formula & symmetry & system & method & remark & substitutional energy [eV] \\
\hline
CoNiSi2 & Pmmm & substitutional Al impurity at the Co site (Al_Co), 1-in-8 doping, with -3.6% equibiaxial strain parallel to (100) & PBEsol & - & 2.43 \\
CuPt-ordered GaAlAs2 & R3m & Se substituting for As (next to 1 Al and 3 Ga), 1 in 14 & PBE & doubtful & 0.37 \\
Ga4Al2P3As3 & P3m1 & substitutional Si impurity at the P site (Si_P) (site 3 of 3), site fraction 1/9 & PBEsol+D3(BJ) & - & 1.80 \\
Si2N2O & Cmc2_1 & substitutional Ge impurity at the N site (Ge_N), site fraction 1/16 & SCAN & doubtful: it includes the strain energy of another functional's geometry & 7.39 \\
ZnGa2O4 & I4_1/amd & substitutional In impurity at the Zn site (In_Zn), site fraction 1/4 & PBEsol & - & 1.52 \\
Ga2SeS & P-6m2 & substitutional In impurity at the Ga site (In_Ga) (next to 1 Ga and 3 Se), site fraction 1/16 & PET-OMat-S+D3(BJ) (machine-learned potential) & - & 0.40 \\
Sc2Sb2SeTe5 & Cm & substitutional Sn impurity at the Sc site (Sn_Sc) (next to 1 Sb, 1 Sc and 7 Te), site fraction 1/6 & PBEsol & - & 2.67 \\
CdHgTe2 & P3m1 & Al substituting for Hg, 1 in 9 & PET-MAD-S 1.6 (machine-learned potential) & - & -0.85 \\
zinc-blende ZnSe & F-43m & Au substituting for Zn, 1 in 16 & MACE-MPA-0 (machine-learned potential) & - & 1.84 \\
BaAg2SnS4 & I222 & substitutional Fe impurity at the Sn site (Fe_Sn), site fraction 1/4 & PBEsol & - & 0.97 \\
Ga2AsSb & R3m & Te substituting for Sb (site 2 of 2), 1 in 8 & PBEsol & - & 0.18 \\
PtPdSe3S & P21 & Cl substituting for S, 1 in 4 & LDA & doubtful: it includes the strain energy of another functional's geometry & -0.27 \\
CaBe2Ge2 & Cmme & substitutional In impurity at the Ge site (In_Ge) (5-fold site), site fraction 1/12 & PBE+D3(BJ) & doubtful: it includes the strain energy of another functional's geometry & 1.24 \\
SnSi3 & P3m1 & Ga substituting for Sn, 1 in 9 & PET-OMat-S (machine-learned potential) & - & -0.27 \\
AuCu2AsS4 & P-42m & Zn substituting for Au, 1 in 4 & MACE-MPA-0 (machine-learned potential) & - & -1.66 \\
MgZnSe2 & P3m1 & substitutional As impurity at the Se site (As_Se) (next to 1 Mg and 3 Zn), site fraction 1/18 & r2SCAN & - & 2.56 \\
Ti3Si3N8 & P-6 & substitutional Al impurity at the Ti site (Al_Ti), site fraction 1/6 & LDA & doubtful: it includes the strain energy of another functional's geometry & 1.75 \\
Pb3BrI5 & P3m1 & substitutional Te impurity at the I site (Te_I) (site 1 of 5), site fraction 1/20 & rVV10 & - & 2.10 \\
Li2TaNbO6 & R3 & Mo substituting for Ta, 1 in 4 & PBE & doubtful: it includes the strain energy of another functional's geometry & 3.82 \\
CdZnO2 & P3m1 & substitutional La impurity at the Cd site (La_Cd), site fraction 1/9 & PBE & - & -4.91 \\
Ni5Au7AgIn3 & Amm2 & substitutional Al impurity at the In site (Al_In) (next to 10 Au and 2 Ni), site fraction 1/6 & PET-OMAD-S (machine-learned potential) & - & -0.70 \\
Zr3GeO8 & Cmmm & substitutional Sb impurity at the Zr site (Sb_Zr) (site 1 of 2), site fraction 1/12 & MACE-MPA-0 (machine-learned potential) & - & 5.28 \\
GaAl3N4 & Pm & substitutional Mg impurity at the Al site (Mg_Al) (site 3 of 3), site fraction 1/12 & PET-OMat-S (machine-learned potential) & - & 2.44 \\
Zn6S5Se & P3m1 & substitutional Br impurity at the S site (Br_S) (site 5 of 5), site fraction 1/20 & r2SCAN & - & 2.30 \\